Simulation summary

Crystal; Space group; Case; Method; Remark; Result
TcFeCo2; Cmcm, no. 63; -; PBEsol; -; "G-modulus 162 GPa; Young modulus 410 GPa"
Hf2SnO5; Pnma; -; r2SCAN+rVV10; -; formation energy per atom -3.02 eV per atom
AsTeSe2; P1, no. 1; -; G0W0@r2SCAN (with r2SCAN's spin-orbit coupling added); -; "calculated G0W0+SOC direct band gap 1.76 eV; calculated minimum direct gap minus fundamental gap from G0W0 with spin-orbit coupling 0.29 eV"
NaY2RuO6; P2_1/c, no. 14; -; HSE06; -; calculated minimum direct band gap 2.91 eV
ordered Ba0.4Ca0.6O; C2/m, no. 12; -; r2SCAN+rVV10; -; magnetic moment 0.00 μ_B/atom
Pb2F3; P4/nmm; -; r2SCAN+rVV10; -; formation energy per atom -2.14 eV per atom
Sr2RuNbO6; P6_3/mmc, no. 194; -; r2SCAN; -; "G-modulus 70 GPa; Young modulus 185 GPa"
Sr2YIn3Ge2O12; I4_1/acd, no. 142; NSP calculation; r2SCAN; -; "ρ_calc 5.78 g cm⁻³; E_coh 5.28 eV per atom"
Zr2VAl3; P6_3/mmc, no. 194; -; r2SCAN; -; K_0 120 GPa
Li2Mg3VMo6N12; P-31m, no. 162; double counting: fixed, bands: r2scan, kelvin: 600; r2SCAN+DMFT at 600 K with a fixed double counting, paramagnetic; -; "DMFT gap in the paramagnetic phase 0.0 eV; largest screened local moment along one axis from paramagnetic DMFT 1.01 Bohr magnetons; largest equal-time local moment along one axis in DMFT 1.81 Bohr magnetons"
RbInO2; I-42d, no. 122; -; r2SCAN+rVV10; -; calculated band gap 2.21 eV
CrGe; P2_13, no. 198; -; r2SCAN; -; "G-modulus 71 GPa; Young modulus 161 GPa"
Sr2RuO5; C2/m; -; r2SCAN; -; "ρ_calc 5.62 g cm⁻³; energy relative to competing phases -1 meV per atom; E_coh 5.19 eV per atom; density of states at the Fermi energy 0.10 per eV per atom"
TiCrB4; P6/mmm, no. 191; -; HSE06; -; calculated band gap 0.00 eV
BaSnMoO6; P-1; -; r2SCAN; -; formation energy per atom -2.40 eV per atom
Ti15CrCu8O4; R-3m, no. 166; double counting: fixed, bands: pbesol, kelvin: 600; PBEsol+DMFT at 600 K with a fixed double counting, paramagnetic; -; "DMFT gap in the paramagnetic phase 0.0 eV; DMFT mass renormalization 1.49; Sommerfeld coefficient γ per formula unit from DMFT 148.5 mJ/(mol K²); DMFT local moment m_loc on long timescales 1.18 Bohr magnetons; instantaneous local moment (DFT+DMFT) 2.53 Bohr magnetons"
NaSr7Ti4V4N16; Cm; no spin; r2SCAN; -; "ρ_calc 4.66 g cm⁻³; E_coh 5.38 eV per atom; density of states at the Fermi energy 0.106 per eV per atom"
Pu5AgHg2; Pn-3m, no. 224; -; r2SCAN; the magnetic order is undecided; "max. atomic moment 5.72 Bohr magnetons; magnetisation μ_0M 0.00 T; magnitude of the spin polarization at the Fermi level 0.00 %; min(E_non-FM) − E_FM -2 meV per magnetic atom"
Ca5Bi6NiO12Cl6; Amm2, no. 38; -; r2SCAN; -; formation energy per atom -2.04 eV per atom
FeIn4Si5; P3m1; -; r2SCAN; -; formation energy per atom -0.03 eV per atom
MoCrRu4ZnAl; P4/mmm, no. 123; double counting: fixed, bands: pbesol, kelvin: 600; PBEsol+DMFT at 600 K with a fixed double counting, paramagnetic; -; "DMFT gap in the paramagnetic phase 0.0 eV; DMFT mass renormalization 2.28; Sommerfeld coefficient γ per formula unit from DMFT 39.2 mJ/(mol K²); largest screened local moment along one axis from paramagnetic DMFT 1.60 Bohr magnetons; largest equal-time local moment along one axis in DMFT 2.45 Bohr magnetons"
TiVRu4Ge2; R-3m, no. 166; double counting: fixed, bands: r2scan, kelvin: 300; r2SCAN+DMFT at 300 K with a fixed double counting, paramagnetic; -; "DMFT gap in the paramagnetic phase 0.0 eV; largest screened local moment along one axis from paramagnetic DMFT 0.75 Bohr magnetons; largest equal-time local moment along one axis in DMFT 1.93 Bohr magnetons"
ZnMoN2; R3m, no. 160; -; r2SCAN; -; "G-modulus 112 GPa; Young modulus 295 GPa"
ZnGaAlAs2S; Pmn21; -; HSE06; -; magnetic moment 0.00 μ_B/atom